- AlNiCoNb (F-43m), at a pressure of 3 GPa: r²SCAN density of states within about 0.2 eV of the Fermi energy 0.679 states/eV per atom, average Fermi velocity 2.942 10⁵ m/s, spin polarisation of the electronic states near the Fermi level -53.09 %, max. atomic spin moment m$_s$ 1.413 μ_B
- VSnAsO$_6$ (P312): r²SCAN (remark: not the ground state) calculated energy gap 0.00 eV
- Cd$_2$Fe (Cmcm): GGA-PBEsol V/N 17.0 A^3/atom
- MgCd3Te4 (Amm2): GGA-PBEsol (remark: doubtful) mean high-frequency relative permittivity 7.895, directionally averaged long-wavelength refractive index 2.810